Simulation summary

With r²SCAN, we obtain for Si26.8B8.5O61.5N3.2 glass (remark: a learned potential made the glass) a static relative permittivity of 3.96.

Calculations on GeS3 glass with r²SCAN+D3 (remark: a learned potential made the glass) yield a calculated energy gap excluding band tails of 2.39 eV.

With r²SCAN with HSE06's shift, we obtain for amorphous Ta50Bi35Te15 oxide (remark: a learned potential made the glass) a calculated optical band gap (Tauc) of 3.94 eV and a refractive index at a wavelength of 633 nm of 2.201.

With r²SCAN with HSE06's shift, we obtain for B20.6Al14.8Ca5.8O58.8 glass (remark: a learned potential made the glass) a calculated optical band gap (Tauc) of 6.70 eV and a refractive index at a wavelength of 633 nm of 1.574.